DFT results

A Cd-on-Mg substitution in tetragonal ZnAg₃Sc₂Mg₂ in P-4m2, no. 115 (x_Cd = 25%) was studied in MN15-L, where its density of states within about 0.4 eV of the Fermi level equals 0.547 states/eV per atom. Within r²SCAN+rVV10, a neutral Cu vacancy (7-fold site) in trigonal CuMgAs in P3m1, no. 156 (54-atom supercell) (remark: doubtful: the average over energy may be far from the value at the Fermi level itself, and can even change the other way) is found to have a density of states within about 0.4 eV of the Fermi level of 0.071 states/eV per atom. An Y-on-Ba substitution in tetragonal Ca₅Ba₄ in I4/mmm, no. 139 (1 in every 12 substituted) was studied in r²SCAN+SOC, where its density of states within about 0.4 eV of the Fermi level equals 1.474 states/eV per atom. cubic Zn₂Ti₃O in P4₁32, no. 213 was studied in LDA, where its density of states within about 0.4 eV of the Fermi level equals 0.843 states/eV per atom. Within r²SCAN-L, orthorhombic Ag₂YLaO₂ in Imma, no. 74 is found to have a density of states within about 0.4 eV of the Fermi level of 0.223 states/eV per atom. A neutral Au vacancy (next to 3 As) in hexagonal SnAu₂Ba₂As in P-6m2, no. 187 (24-atom supercell) was studied in MS0, where its density of states within about 0.4 eV of the Fermi level equals 0.533 states/eV per atom. A Ru-on-Al substitution in NiAs-type AlP (1 in every 18 substituted) was studied in MS1, where its density of states within about 0.4 eV of the Fermi level equals 0.182 states/eV per atom. tetragonal Zr₅S₄ in I4/m, no. 87 was studied in SCAN+rVV10 (remark: doubtful: the average over energy may be far from the value at the Fermi level itself, and can even change the other way), where its density of states within about 0.4 eV of the Fermi level equals 0.629 states/eV per atom. orthorhombic GaAlZr₆N₂ in Amm2, no. 38 was studied in r²SCAN-L, where its density of states within about 0.4 eV of the Fermi level equals 0.589 states/eV per atom. A neutral Co vacancy in tetragonal CoMn₃ in I4/mmm, no. 139 (32-atom supercell) was studied in PBEsol (remark: doubtful), where its density of states within about 0.4 eV of the Fermi level equals 1.160 states/eV per atom, its spin polarisation near the Fermi level equals 11.48 %, its net spin moment of the cell equals 5.266 μB and its largest spin moment on one atom equals 1.768 μB. Within r²SCAN+rVV10, a Si-on-Ge substitution (next to 6 Fe and 3 Mn) in trigonal FeMnGe in P31m, no. 157 (1 in every 9 substituted) is found to have a density of states within about 0.4 eV of the Fermi level of 0.541 states/eV per atom, a spin polarisation near the Fermi level of -62.45 %, a net spin moment of the cell of 46.72 μB and a largest spin moment on one atom of 3.397 μB. Ta substituting for Sc (12-fold site) in Sc6MoAs2 in P-62m (1 in 18) was studied in r²SCAN+rVV10, where its density of states within about 0.4 eV of the Fermi level equals 0.669 states/eV per atom. Within PBEsol, CSi2Ge in Pmn21 is found to have a density of states within about 0.4 eV of the Fermi level of 0.169 states/eV per atom and an energy of mixing from CSi3 and CGe3 in the Pmmn structure of 3.796 meV/atom. Within rev-vdW-DF2, a neutral H interstitial in La2TiIr3Si4 in P-4m2 (30-atom cell) is found to have a density of states within about 0.4 eV of the Fermi level of 0.621 states/eV per atom. Neutral W on the Sn site (next to 5 S and 1 Se) in monoclinic Sn₃WS₅Se₃ in Cm, no. 8 (24-atom supercell) was studied in HSE06, where its density of states within about 0.4 eV of the Fermi level equals 0.114 states/eV per atom. A neutral N interstitial in Ti3TaAl2N2 in P3m1 (32-atom cell) was studied in HSE12, where its density of states within about 0.4 eV of the Fermi level equals 0.296 states/eV per atom. A Zn-on-Ru substitution in B2 RuSi (1 in every 16 substituted) was studied in PBEsol, where its density of states within about 0.4 eV of the Fermi level equals 0.226 states/eV per atom. A Cu-on-Ru substitution in B2 RuTi in Pm-3m, no. 221 (1 in every 16 substituted) was studied in r²SCAN+SOC, where its density of states within about 0.4 eV of the Fermi level equals 0.341 states/eV per atom. Within LDA, a neutral Ge vacancy (next to 3 Ge and 6 Sc) in orthorhombic Sc₃Ge₄ in Cmcm, no. 63 (42-atom supercell) is found to have a density of states within about 0.4 eV of the Fermi level of 0.457 states/eV per atom. Within PBEsol, a Ga-on-Al substitution (next to 2 Co and 6 Fe) in orthorhombic Al₂CoFe in Pmma, no. 51 (1 in every 16 substituted) is found to have a density of states within about 0.4 eV of the Fermi level of 0.756 states/eV per atom, a spin polarisation near the Fermi level of -35.96 %, a net spin moment of the cell of 3.813 μB and a largest spin moment on one atom of 0.748 μB. 1T-TiSe₂ was studied in HSE06+D3(BJ), where its density of states within about 0.4 eV of the Fermi level equals 0.179 states/eV per atom. A neutral W vacancy in TiWMo2Si8 in P4/mmm (48-atom cell) was studied in r2SCAN, where its density of states within about 0.4 eV of the Fermi level equals 0.249 states/eV per atom. Within vdW-DF, tetragonal HgPd₅Se in P4/mmm, no. 123 is found to have a density of states within about 0.4 eV of the Fermi level of 0.371 states/eV per atom. Within GAM, hexagonal ScAs in P6₃/mmc, no. 194 is found to have a density of states within about 0.4 eV of the Fermi level of 0.209 states/eV per atom.